- Pd3CuAgSb (Pm): HISS (remark: doubtful: it includes the strain energy of another functional's geometry) mixing energy relative to Pd3Ag2Sb and Pd3Cu2Sb in the Cmmm structure 17.67 meV atom⁻¹